Hf2VIn in P4/mmm, no. 123 (+1% (001) biaxial strain) was studied in DFT-LDA, where its optical reflectance for 589 nm light equals 51.87 %, its n(589 nm) equals 4.227, its k (589 nm) equals 2.794, its n(193 nm) equals 1.177 and its k (193 nm) equals 2.059.

Within DFT (PBEsol), Ca3NiMnO6 in R-3c, no. 167 (-3.6% (11-20) biaxial strain) (remark: not the ground state; doubtful: two programs disagree under PBEsol) is found to have an optical reflectance for 589 nm light of 18.89 % and a n(589 nm) of 2.519.

D0a TiCu3 was studied in BEEF-vdW, where its optical reflectance for 589 nm light equals 50.13 %, its n(589 nm) equals 2.827, its k (589 nm) equals 2.833, its n(193 nm) equals 1.216 and its k (193 nm) equals 2.171.

Within r2SCAN+D3(BJ), HfZrI4Cl2 in C2, no. 5 is found to have an optical reflectance for 589 nm light of 10.91 %, a n(589 nm) of 1.984, a k (589 nm) of 0.064, a n(193 nm) of 2.107 and a k (193 nm) of 0.917.

In2Al2NAs3 in Cmmm was studied in DFT (PBEsol), where its optical reflectance for 589 nm light equals 49.95 %, its n(589 nm) equals 3.645, its n(193 nm) equals 0.994 and its k (193 nm) equals 2.472.

Within DFT-LDA, NiAs-type ScTe in P63/mmc, no. 194 (-1.5% (10-10) biaxial strain) is found to have an optical reflectance for 589 nm light of 31.97 %, a n(589 nm) of 2.199, a k (589 nm) of 1.642, a n(193 nm) of 1.717 and a k (193 nm) of 2.378.

Within r2SCAN meta-GGA, antiperovskite Sc3InN in Pm-3m, no. 221 (+0.5% uniaxial deformation along [001]) is found to have an optical reflectance for 589 nm light of 44.97 %, a n(589 nm) of 3.376, a k (589 nm) of 2.321, a n(193 nm) of 1.162 and a k (193 nm) of 2.067.

Lu3O4At in P4/mmm, no. 123 was studied in HSE06 hybrid DFT, where its optical reflectance for 589 nm light equals 13.97 %, its n(589 nm) equals 2.193, its k (589 nm) equals 0.000, its n(193 nm) equals 2.387 and its k (193 nm) equals 1.020.